DFT results

According to r2SCAN on HSE06 geometries, interstitial carbon in 4H-SiC (4H polytype, charge -1, spin 1/2, about Cs symmetry, nucleus: C with 1 C at 1.43 Å and 2 Si at 1.78 Å, with the most spin) (remark: in a test radical the isotropic part was over 25% off the all-electron value) has a ¹³C isotropic hyperfine parameter a_iso of 102 MHz and a b(¹³C) (where A∥ = a + 2b) of 60.6 MHz.
According to DD-PBE0 on HSE06 geometries, substitutional fluorine in cubic diamond (C) (charge +2, spin 1/2, about C3v symmetry, nucleus: C with 4 C at 1.53 to 1.57 Å, 2.31 Å from the atom with the most spin, mean of 6 alike) has a ¹³C isotropic hyperfine parameter a_iso of 11.8 MHz, a b(¹³C) (where A∥ = a + 2b) of 1.40 MHz and a site spin magnetisation (Voronoi-cell integration) of 0.011 electrons.